DFT results

D022 vanadium trialuminide, tantalum substitutional on aluminum (Ta_Al) (site 2 of 2), 1/27 substitution
functional: optB86b-vdW
remark: doubtful: it includes the strain energy of another functional's geometry
substitution energy: 1.59 eV